DFT results

r2SCAN run on FeMn2Se4 (#227) finished: volume = 21.2 Å³/atom
r2SCAN run on AgGe2RbS5 (#17) finished: volume = 24.4 Å³/atom
r2SCAN run on GdPtAg (Pnma) finished: density = 12.17 g/cm³, energy above competing phases = 29 meV/atom, cohesive energy = 5.01 eV/atom, states at Fermi level = 0.42 per eV per atom
HSEsol run on tripotassium phosphide (K3P) (#165) finished: formation energy = -0.26 eV/atom
r2SCAN run on CsHgPb (#82) finished: formation energy = -0.24 eV/atom
r2SCAN run on F2Ni2O5Sr3 (#139) finished: formation energy = -2.52 eV/atom
r2SCAN+U run on Bi4CoNiO8 (#81) finished: largest atomic moment = 2.60 μB, magnetisation = 0.00 T, lead of parallel spins over the best other order = -6 meV per magnetic atom
r2SCAN run on Br2Mg3Se4Si (#62) finished: formation energy = -1.27 eV/atom
r2SCAN run on CdRh (#221) finished: shear modulus = 55 GPa, Young's modulus = 147 GPa
r2SCAN run on LuMg (#227) finished: shear modulus = 20 GPa, Young's modulus = 52 GPa
PBE run on InLa2Pd2 (#127) finished: density = 7.98 g/cm³, energy above competing phases = -72 meV/atom, cohesive energy = 4.48 eV/atom, states at Fermi level = 0.66 per eV per atom
r2SCAN+rVV10 run on GaIr3Se5 (#4), nonmagnetic calculation finished: calculated least direct gap = 0.43 eV